compound  symmetry  theory  T<sub>Curie</sub> [K]  magnetic ordering temperature in the mean-field approximation [K]  Curie-Weiss temperature θ<sub>CW</sub> [K]  magnon bandwidth [meV]
monoclinic GeRhV<sub>2</sub>  P2<sub>1</sub>/m, No. 11  r²SCAN  526  858  -850  438